Computed values

| Compound | Space group | System | Functional | Remark | Result |
|---|---|---|---|---|---|
| bare Rh(111) | - | band of the symmetric Ti-Cl stretch of Cl bonded to Rh and Ti (mixed with the Rh-Cl stretch of Cl bonded to Rh and Ti; one mode per cell) at the reacting site after the step TiCl4 → TiCl3* + Cl*, 1.0 nm² cell | PBEsol | such values missed their lab check in r2SCAN+rVV10; the product may have lower forms | harmonic vibrational frequency 320 cm-1 |
| rhombohedral GaInZnO<sub>4</sub> | R3m, rhombohedral | Re<sub>In</sub>, orientationally averaged, ordered configuration, +1 charge state with 3 unpaired electrons, without scattering by free carriers | PBEsol (partly with r2SCAN force constants) + T-matrix and Boltzmann transport | the same calculation in r2SCAN missed its lab check on dopants that give free carriers; the defect's scattering is probably a little low; leaves out scattering by the defect's spin or reorientation; the real, disordered material conducts heat much less well | threshold defect concentration (10% decrease in lattice thermal conductivity κ<sub>lat</sub>, 300 K) 1.6e+20 cm^-3 |
| perovskite (SrTiO<sub>3</sub>)_8 containing 1 Sr-site Nd and 1 Ti-site Al | - | single quasirandom configuration, fully relaxed at zero pressure | r2SCAN+rVV10 | not checked against measurements | total energy relative to the perovskite end members (0.875 SrTiO<sub>3</sub> + 0.125 NdAlO<sub>3</sub>) 45.4 meV per formula unit |
| amorphous In-Ga-Zn oxide (In:Ga:Zn = 1:3:2) | - | O atom (bonded to 3 Ga; 3.49 Å from the defect) at interstitial H (charge +1; as a hydroxyl; nearest metals Ga at 2.3 Å, Zn at 2.4 Å, Zn at 2.4 Å, Ga at 2.7 Å and Zn at 2.7 Å) | LAK on r2SCAN geometries | such values missed their lab check; a learned potential made the glass | ¹⁷O quadrupole coupling constant (C_Q) 5.33 MHz |
| m-HfO<sub>2</sub> | - | Ir<sub>Hf</sub>, charge -2, spin 1/2, about C1 symmetry, nucleus: Hf with 7 O at 2.05 to 2.27 Å and 1 Ir at 2.85 Å, 2.85 Å from the atom with the most spin | r2SCAN on HSE06 geometries | hardly checked against measurements for such a metal; this charge is never the stable one; the isotropic part lacks core polarization | ¹⁷⁷Hf isotropic hyperfine parameter a<sub>iso</sub> -4.68 MHz; dipolar ¹⁷⁷Hf hyperfine coupling constant T (A∥ = a<sub>iso</sub> + 2T) -0.36 MHz |
| amorphous Ga-Zn mixed oxide with a molar Ga-to-Zn ratio of 1:1 | - | Ga atom (bonded to 5 O; to 4 O without the defect; 3.92 Å from the defect) at an O vacancy (charge +2; the missing O was bonded to 2 Ga and 2 Zn; nearest metals Ga at 1.9 Å, Zn at 2.2 Å, Zn at 2.3 Å, Ga at 3.3 Å and Zn at 3.6 Å) | r2SCAN | not checked against measurements; a learned potential made the glass; includes a lasting rearrangement of the glass; without the cell's charged background, about 0.2 eV higher per unit of positive charge; with the core hole its sign may differ | ΔE<sub>B</sub>(Ga 1s, initial state) with respect to the pristine-film Ga average 0.70 eV; change in the atom's initial-state Ga 1s binding energy on introducing the defect 0.29 eV |
| amorphous In-Ga-Zn-O (In:Ga:Zn = 4:1:1) | - | O atom (bonded to 1 In, 1 Ga and 2 Zn; 3.90 Å from the defect) at interstitial H (charge -1; as a hydroxyl; nearest metals Zn at 2.4 Å, In at 2.7 Å, In at 3.1 Å, Ga at 3.1 Å and Ga at 3.2 Å) | r2SCAN | not checked against measurements; a learned potential made the glass; it may ionize in a larger cell; metals trap two of the electrons, and in HSE06 such forms are almost never as stable as charge +1; includes a lasting rearrangement of the glass; without the cell's charged background, about 0.2 eV higher per unit of positive charge; with the core hole its sign may differ | ΔE<sub>B</sub>(O 1s, initial state) with respect to the pristine-film O average 0.08 eV; change in the atom's initial-state O 1s binding energy on introducing the defect 0.16 eV |
| an O vacancy near the interface of SiO2 on the polar faces of Al0.25Ga0.75N | - | 5.9 Å into the amorphous SiO2 from interface 1, the metal face, (0001), of Al0.25Ga0.75N against SiO2, total charge +1, reaction: among the atoms of Si-H-Si, a step that breaks O-Si and Si-H and forms Ga-O and O-H | r2SCAN + transition-state theory with a kT/h prefactor | one path at one site in one model; a more direct path may be much lower; may include a change elsewhere in the stack; not checked against measurements | base-10 logarithm of the zero-point-corrected forward rate in s⁻¹ at 125 °C -33.0; base-10 logarithm of the zero-point-corrected forward rate in s⁻¹ at 400 °C -14.0; zero-point-corrected log10 of the reverse reaction rate in s⁻¹ at 125 °C 8.5; zero-point-corrected log10 of the reverse reaction rate in s⁻¹ at 400 °C 10.5 |
| Ta<sub>3</sub>N<sub>5</sub> glass | - | reaction Ta-N + H2 → Ta-H + H-N of one molecule with one Ta-N bond, at one 2.2 Å bond picked for a low transition state and for a low product, with the attacked Ta bonded to 6 N, and the leaving N to 3 Ta at angles of 94° and 172° to the bond, with the molecule beside it, before it reacts | r2SCAN+rVV10 | a learned potential made the glass | q<sub>Bader</sub>(attacked Ta) 2.57 e; QTAIM charge of the leaving N atom -1.48 e; Bader charge on the attacking H atom of the molecule 0.11 e; net Bader charge on the transferring H -0.16 e |
| the gas-phase dissociative electron attachment e⁻ + Pt(CO)3(SMe2) → Pt(CO)3⁻ + Me2S | - | - | ωB97M-V//ωB97X-D3(BJ) | not checked against measurements | 0 K thermochemical threshold energy -0.67 eV |
| zinc-blende GaP | - | Ga<sub>i</sub>, M<sub>tot</sub> = 0 μ_B at q = +1, M<sub>tot</sub> = 1 μ_B at q = 0 | HSE06 | one charge is never the lowest (negative U) | (+/0) defect level above the top of the valence band 2.09 eV; (+/0) defect level below the bottom of the conduction band 0.17 eV |
| amorphous Ga-Zn mixed oxide with a molar Ga-to-Zn ratio of 1:2 | - | O atom (bonded to 2 Ga and 1 Zn; 2.83 Å from the defect) at an O vacancy holding one H (charge -1; as H on metal; the missing O was bonded to 1 Ga and 3 Zn; nearest metals Zn at 1.8 Å, Zn at 1.9 Å, Zn at 1.9 Å, Ga at 2.3 Å and Zn at 3.2 Å) | HSE06 on r2SCAN geometries | such values missed their lab check; a learned potential made the glass; metals trap two of the electrons, and in HSE06 such forms are almost never as stable as charge +1 | ¹⁷O quadrupole coupling constant (C_Q) 5.12 MHz |